| crystal | symmetry | method | result | measured |
|---|---|---|---|---|
| RbAgPb2Br6 | R3 | r²SCAN+rVV10 | occupation n_6p per Pb atom 1.4; occupation n_4p per Br atom 5.5; band center ε_4p − E_VBM of occupied Br states -1.99 eV | - |
| CH6MnN10 | P21/c | r²SCAN+rVV10 | average Mn Bader charge 1.56 e; average C Bader charge 0.27 e; average N Bader charge -0.35 e; average H Bader charge 0.29 e | - |
| UPSe | P4/nmm | r²SCAN | unscreened plasma frequency 3.70 eV; root-mean-square Fermi velocity 4.47 ×10⁵ m/s; bulk resistivity × electron mean free path 27.2 ×10⁻¹⁶ Ω m²; lowest plasma frequency ω_p 0.43 eV; Drude plasma energy (maximum over directions) 4.52 eV; figure of merit ρλ along the optimal transport axis 18.6 ×10⁻¹⁶ Ω m² | - |
| CaHf2TeO8 | Cmmm | r²SCAN | V/N 12.6 Å^3/atom | - |
| La4CoO8 | Cmmm | r²SCAN+U | average electron effective mass 3.30 m0 | - |
| Sr2BiPoO6 | P21/c | r²SCAN | interband contribution to ε_2 at 3 eV 1.3; interband contribution to ε_2 at 5 eV 2.9 | - |
| Ca3Rh2Ge2 | Pbcm | r²SCAN | V/N 21.5 Å^3/atom | - |
| Sr4CaTa3O12 | Im-3m | r²SCAN | unscreened Drude ħω_p 2.27 eV; lowest bulk plasmon energy 1.12 eV; width of the transparency window above the plasmon 3.77 eV; solar absorptance at zero transmittance 80 %; T_vis of a 10 nm film 95 %; avg. Im ε_inter for λ from 800 to 2500 nm 0.07 | - |
| Y5TeSe5 | C2/m | r²SCAN+rVV10 | unscreened plasma frequency 3.98 eV; root-mean-square Fermi velocity 6.88 ×10⁵ m/s; bulk resistivity × electron mean free path 22.3 ×10⁻¹⁶ Ω m²; lowest plasma frequency ω_p 3.16 eV; Drude plasma energy (maximum over directions) 4.50 eV; figure of merit ρλ along the optimal transport axis 18.6 ×10⁻¹⁶ Ω m² | - |
| Ca2Zn(PO4)2·2H2O | P-1 | r²SCAN | average Ca Bader charge 1.66 e; average Zn Bader charge 1.44 e; average H Bader charge 0.65 e; average P Bader charge 3.86 e; average O Bader charge -1.51 e | - |
| pyrochlore Hg2Ta2O7 | - | HSE06 | theoretical E_g 2.09 eV | band gap 1.8 eV (n-type electrode) |
| silver neptunyl(V) selenite | P21/c | r²SCAN | electron effective mass along [100] 13 m0 | - |
| LiTiO(PO4) | P-1 | r²SCAN with spin–orbit coupling | hole-band spin splitting 0.00 meV; spin-splitting parameter α of the valence band 0.00 eV Å; conduction-band spin splitting 0.00 meV; coefficient α of the linear-in-k spin splitting in the conduction band 0.00 eV Å | - |
| KNiVO4·H2O | Pmn21 | r²SCAN+U | occupation n_3p per K atom 6.0; band center ε_3p − E_VBM of occupied K states -11.74 eV; occupation n_3d per Ni atom 8.2; band center ε_3d − E_VBM of occupied Ni states -2.47 eV; occupation n_3d per V atom 3.0; band center ε_3d − E_VBM of occupied V states -3.18 eV | - |
| CsNaHg2Br6 | R-3 | r²SCAN+rVV10 | enthalpy of formation -1.07 eV/atom | - |
| NiPdGe2 | Pmn21 | r²SCAN | unscreened Drude ħω_p 5.01 eV; minimum unscreened plasma energy over polarizations 4.50 eV; lowest bulk plasmon energy 18.10 eV; solar absorptance at zero transmittance 42 %; T_vis of a 10 nm film 20 %; width of the hyperbolic frequency range 0.00 eV | - |
| LiAcBe2H8 | P-3 | r²SCAN | E(VB) − E(VB−1) 0.00 eV | - |
| Sr2CoC4 | P-1 | r²SCAN | enthalpy of formation -0.02 eV/atom | - |
| Zr3TiIn2 | Cmmm | r²SCAN | average Zr Bader charge 0.55 e; average Ti Bader charge 0.34 e; average In Bader charge -0.99 e | - |
| Tl3Mg2UTe6 | C2/m | r²SCAN+rVV10 | shortest Mg–Te bond length 2.99 Å; shortest U–Te bond length 3.00 Å; shortest Tl–Te bond length 3.39 Å | - |
| NiPt2O6 | P-31m | r²SCAN+U | unscreened plasma frequency 1.32 eV; root-mean-square Fermi velocity 1.53 ×10⁵ m/s; bulk resistivity × electron mean free path 45.5 ×10⁻¹⁶ Ω m²; lowest plasma frequency ω_p 1.11 eV; Drude plasma energy (maximum over directions) 1.66 eV; figure of merit ρλ along the optimal transport axis 29.0 ×10⁻¹⁶ Ω m² | - |
| CaRh3GaSi | P-6m2 | r²SCAN | shear elastic modulus 73.6 GPa; modulus of elasticity in tension 190 GPa; Poisson's ratio ν 0.29; density 7.44 g/cm³; hydrostatic bulk modulus 148 GPa; universal elastic anisotropy index 0.17 | - |
| C10H12CuN4O4 | P21/c | r²SCAN+rVV10 | occupation n_3d per Cu atom 9.3; band center ε_3d − E_VBM of occupied Cu states -2.28 eV; occupation n_2p per C atom 2.6; band center ε_2p − E_VBM of occupied C states -5.18 eV; occupation n_2p per O atom 4.7; band center ε_2p − E_VBM of occupied O states -3.58 eV | - |
| C14H13CoNO7 | P-1 | HSE06 | theoretical direct gap E_g^dir 3.14 eV | - |